First-principles data

We ran r2SCAN+rVV10 on Rb2AgInAs2 (Ibam) and found that its electron effective mass along [001] is 0.10 m_0, its me* along a is 0.11 m_0 and its me* along b is 0.17 m_0.

We ran r2SCAN meta-GGA on YCuSnSe2S (No. 63) and found that its me* along b is 0.46 m_0, its me* along a is 0.47 m_0 and its electron effective mass along [001] is 2.3 m_0.

We ran r2SCAN meta-GGA on ZnOs2O6 (No. 136) and found that its effective mass of conduction electrons within the a–b plane is 1.4 m_0 and its electron effective mass along [001] is 1.4 m_0.

When C18H8F2S2 (No. 14) is calculated with r2SCAN+rVV10, the me* along b is 2.7 m_0, the effective electron mass at 16° to the [101] direction is 4.3 m_0 and the effective mass of electrons at an angle of 34° to the crystallographic a axis is 25 m_0.

When TlYSeS (No. 187) is calculated with r2SCAN+rVV10, the effective mass of conduction electrons within the a–b plane is 0.66 m_0 and the electron effective mass along [001] is 0.76 m_0.

We ran r2SCAN meta-GGA on Tl2ErF5 (No. 71) and found that its electron effective mass along [001] is 0.46 m_0, its me* along b is 0.73 m_0 and its me* along a is 0.89 m_0.

We ran r2SCAN+U on NaCeCu2Cl8 (No. 2) and found that its effective electron mass at 5° to the [1−10] direction is 7.3 m_0, its effective electron mass at 23° to the [110] direction is 10 m_0 and its effective mass of electrons at an angle of 16° to the crystallographic c axis is 29 m_0.

When Ca2NbWO6 (No. 14) is calculated with r2SCAN+U, the me* along b is 0.62 m_0, the me* along a is 0.99 m_0 and the electron effective mass perpendicular to the ab plane is 26 m_0.

When (C10H10N2I)(PF6) (No. 12) is calculated with r2SCAN+rVV10, the me* along a is 1.3 m_0 and the me* along b is 11 m_0.

When C22H26CdCl2N6O12 (No. 2) is calculated with r2SCAN+rVV10, the effective mass of electrons at an angle of 8° to the crystallographic a axis is 7.7 m_0 and the electron effective mass me* (3° off the b-axis) is 49 m_0.

We ran r2SCAN meta-GGA on yttrium zirconate (No. 4) and found that its me* along b is 2.3 m_0, its me* along a is 3.9 m_0 and its electron effective mass perpendicular to the ab plane is 28 m_0.

When Tl3WO3F3 (No. 146) is calculated with r2SCAN meta-GGA, the effective mass of conduction electrons within the a–b plane is 0.89 m_0 and the electron effective mass along [001] is 0.74 m_0.

When CuAuAl2Se4 (No. 121) is calculated with r2SCAN meta-GGA, the effective mass of conduction electrons within the a–b plane is 0.12 m_0 and the electron effective mass along [001] is 0.19 m_0.

When TlSrMnBr5 (No. 15) is calculated with r2SCAN+U+rVV10, the effective electron mass at 8° to the [101] direction is 1.1 m_0, the effective electron mass at 14° to the [10−1] direction is 1.5 m_0 and the me* along b is 4.5 m_0.

We ran r2SCAN+rVV10 on SnSb2Se5 (P1) and found that its effective mass of electrons at an angle of 10° to the crystallographic a axis is 0.67 m_0, its effective electron mass at 6° to the [011] direction is 0.75 m_0 and its effective electron mass at 18° to the [01−1] direction is 1.4 m_0.

When manganese bismuth telluride (No. 12) is calculated with r2SCAN+rVV10, the me* along b is 0.51 m_0, the effective electron mass at 7° to the [10−1] direction is 0.66 m_0 and the effective electron mass at 16° to the [101] direction is 0.76 m_0.